formula & space group & system & functional & result \\
\hline
NbO$_{4}$Ti & Cmmm, No. 65 & -2.25% strain applied along the [100] axis & PBEsol & first-shell Nb bond distance (max.) 2.035 angstrom; mean transverse strain ε$_{trans}$ 0.403 % \\
GeN$_{4}$Si$_{2}$ & R3m, No. 160 & uniaxially strained by +3% along [0001], zero transverse strain & GFN1-xTB (tight binding) & elastic strain energy 10.87 meV atom⁻¹; uniaxial stress (+ tensile, − compressive) 11.86 GPa \\